When MgLa2TiO6 (R-3) is calculated with SOGGA11 (remark: doubtful: it includes the strain energy of another functional's geometry), the heat of formation is -2.81 eV atom⁻¹.

We ran PBEsol on Gd3ScS (Pm-3m) and found that its magnetic moment per atom is 4.48 Bohr magnetons per atom.

We ran r2SCAN on ZrIrAuIn (F-43m) and found that its mass density is 13.48 g/cc, its mean nearest-neighbor separation is 2.877 angstrom, its cell parameter a is 6.645 angstrom and its mean distance d_avg of the 8 nearest atoms from the Au site is 2.877 angstrom.

We ran HSE06 on Ta2Zr2GeSi (P4mm) and found that its volume per atom is 17.8 Å³ per atom.